DFT results

molybdenum nitride (MoN) in No. 156, Nb substitutional on Mo, on 1 of 18 sublattice sites by PBEsol => density of states within about 0.4 eV of the Fermi energy 0.528 states/eV per atom
RuAg2SOF4 in No. 8 by LDA (remark: doubtful: it relaxed to a cell whose proportions differ from the given one's by over 8%) => excess enthalpy over a mechanical mixture of C2/m RuAg2O2F4 and C2/m RuAg2S2F4 52.15 meV per atom
body-centered cubic V, Ti substitutional, 6.25% Ti-doped by HSE06 => density of states within about 0.4 eV of the Fermi energy 1.297 states/eV per atom
intermetallic WAl, (001)-cut slab, roughly 11 Å in thickness, outermost Al sites occupied by Ga by PBEsol => work function φ 4.0 eV